Ba₃PbSn₂O₉ (P3̄m1), neutral v_{Ba} (site 2 of 2), 30-atom cell / GGA-PBEsol / density of states within about 0.4 eV of the Fermi energy 0.619 states/eV per atom
Ba₂CuAuO₄ (P4/mmm) / BEEF-vdW / density of states within about 0.4 eV of the Fermi energy 0.725 states/eV per atom / maximum atom-resolved spin moment 0.000 μ_B
iron(III) sulfide (Fe₂S₃) (R3̄c) / r²SCAN / density of states within about 0.4 eV of the Fermi energy 0.698 states/eV per atom
MgMnP (P4/nmm), Ag_{Mg}, 1 in 8 / r2SCAN+rVV10 / density of states within about 0.4 eV of the Fermi energy 0.367 states/eV per atom / DOS spin polarization near EF 23.23 % / net magnetic moment of the simulation cell (spin only) 18.26 μ_B / maximum atom-resolved spin moment 2.513 μ_B
Y4Ag3Ga (R-3m), neutral Ag-on-Y antisite (next to 5 Ag and 3 Ga), 32-atom cell / GGA-PBEsol / density of states within about 0.4 eV of the Fermi energy 0.791 states/eV per atom
TiW2NbSe8 (P-6m2), neutral W vacancy, 36-atom cell / HSE / density of states within about 0.4 eV of the Fermi energy 0.371 states/eV per atom
LaPt4CuGa2 (R-3m), Zn substituting for Ga, 1 in 8 / optB88-vdW / density of states within about 0.4 eV of the Fermi energy 0.418 states/eV per atom
ScHfP₂ (I4₁/amd), Zr_{Hf}, 1 in 8 / MS-PBEl / density of states within about 0.4 eV of the Fermi energy 0.308 states/eV per atom
InGa2AlAs4 (C2/m), neutral Al-on-Ga antisite, 32-atom cell / v2-sregTM / density of states within about 0.4 eV of the Fermi energy 0.356 states/eV per atom
A15 Nb3Si (Pm-3n), Sn substituting for Si, 1 in 8 / LDA / density of states within about 0.4 eV of the Fermi energy 1.085 states/eV per atom
MoNi₇ (Fm3̄m), neutral Mo_{Ni} (next to 12 Ni), 32-atom cell / HSE / density of states within about 0.4 eV of the Fermi energy 0.529 states/eV per atom / DOS spin polarization near EF 32.36 % / maximum atom-resolved spin moment 1.323 μ_B
Pt₂NiPdGe₂ (P4̄m2) / GGA-PBEsol / density of states within about 0.4 eV of the Fermi energy 0.248 states/eV per atom / ΔE_mix vs. P4/nmm PtNiGe and P4/nmm PtPdGe 16.79 meV/atom
HfTiAsP (P63mc) / HSE / density of states within about 0.4 eV of the Fermi energy 0.259 states/eV per atom
Y₃MnAl₃Si₂ (P6̄2m) / HSE (remark: not the ground state) / density of states within about 0.4 eV of the Fermi energy 0.326 states/eV per atom / DOS spin polarization near EF 6.03 % / maximum atom-resolved spin moment 3.622 μ_B
Zr₂VCo₃ (R3̄m) / GGA-PBEsol / density of states within about 0.4 eV of the Fermi energy 1.026 states/eV per atom / Hill shear modulus 84.56 GPa / Hill-averaged Young's modulus 221.4 GPa / elastic constant C11 342.1 GPa / elastic constant C12 101.8 GPa / elastic constant C13 130.2 GPa
FeCo₃ (P4/nmm) / r²SCAN / density of states within about 0.4 eV of the Fermi energy 0.711 states/eV per atom / DOS spin polarization near EF -64.66 % / maximum atom-resolved spin moment 3.005 μ_B